Computed values

Calculations on Mg3Hg4Se7 (R3m) with PET-MAD-S 1.6 (machine-learned potential) yield a compression modulus of 47 GPa.
With MACE-MPA-0 (machine-learned potential), we obtain for cubic GaNi3C (Pm-3m, no. 221) a Hill shear modulus of 52.23 GPa, a modulus of elasticity (Hill average) of 142.0 GPa, an elastic modulus C11 of 289.8 GPa, an elastic modulus C12 of 106.7 GPa, an elastic modulus C44 of 35.21 GPa and a polycrystalline Poisson's ratio ν (Hill average) of 0.359.
With rVV10, we obtain for C4Br2F6Te (C2/c) (at 6 GPa) a V/N of 14.3 Å³/atom.
With DFT (LDA), we obtain for tetragonal PdTiSi2 (P4/mmm, no. 123) ((001) biaxial strain, ε = +1%) an electronic DOS in a window of about ±0.2 eV centered on the Fermi energy of 0.461 states/eV per atom, an avg. Fermi velocity v_F of 4.272 10⁵ m/s, an E(ε) − E(0) of 1.803 meV atom⁻¹ and a ⟨σ_∥⟩ (tension positive) of 2.071 GPa.
With PET-MAD-S 1.6 (machine-learned potential), we obtain for monoclinic TiHf5C2N4 (C2/m, no. 12) ((001) biaxial strain, ε = +1.5%) an E(ε) − E(0) of 8.052 meV atom⁻¹ and a ⟨σ_∥⟩ (tension positive) of 7.182 GPa.
With PET-OMat-S (machine-learned potential), we obtain for cubic MgRu2Nb (Fm-3m, no. 225) a V/N of 15.5 Å³/atom.
With DFT-HSE06, we obtain for tetragonal ZnNa2SiSe4 (I-4, no. 82) (at p = 4 GPa) a (V − V_0)/V_0 of -12.29 %.
Calculations on monoclinic ZnHgSeTe (C2, no. 5) (ordered, space group P1, 50% unlike pairs) with r²SCANh (remark: doubtful: it includes the strain energy of another functional's geometry) yield an energy relative to the Cc ordering of 16.07 meV atom⁻¹.
In the lab, unstrained As2S2Se (amorphous) shows an optical gap of 1.79 eV (298 K, photon energy where absorption coefficient is about 8 cm-1, optical transmission). Calculations on As2S2Se (R3m) (-1% biaxial strain in the (0001) plane) with LAK yield a calculated bandgap of 1.01 eV.
Calculations on orthorhombic AlW5Ti6 (Immm, no. 71) (+1.5% uniaxial deformation along [100]) with PET-OMat-S (machine-learned potential) yield an E(ε) − E(0) of 0.877 meV atom⁻¹ and a uniaxial stress (tension positive) of 1.220 GPa.
Calculations on NbCoSe2 (P-4m2) (+2.4% biaxial strain in the (001) plane) with r²SCAN+rVV10 yield a ⟨σ_∥⟩ (tension positive) of 3.123 GPa.
With rVV10, we obtain for triclinic Ge10H16O5 (P1, no. 1) (at p = 2 GPa) a V/N of 12.8 Å³/atom.
Calculations on hexagonal SnSSe (P6_3mc, no. 186) ((0001) biaxial strain, ε = +3%) with r²SCAN+D3(BJ) yield a lowest q = 0 optical phonon frequency ν_opt (minus sign if imaginary) of 25.38 cm⁻¹.
Calculations on CrMn2Fe (Fm-3m) with DFT-PBEsol (remark: doubtful: the cell is unstable against strain in DFT) yield a Hill shear modulus of 108.8 GPa, a modulus of elasticity (Hill average) of 282.0 GPa, an elastic modulus C11 of 315.9 GPa, an elastic modulus C12 of 187.8 GPa, an elastic modulus C44 of 155.0 GPa and a polycrystalline Poisson's ratio ν (Hill average) of 0.296.
With DFT-PBEsol, we obtain for thortveitite-type indium disilicate (+1.6% axial strain along [001] at fixed cross-section) an E(ε) − E(0) of 1.905 meV atom⁻¹ and a uniaxial stress (tension positive) of 3.613 GPa.
With DFT-r2SCAN, we obtain for Co2Cu4AgTi (Pmm2) (remark: doubtful: it includes the strain energy of another functional's geometry) a ΔH_f of 0.11 eV atom⁻¹.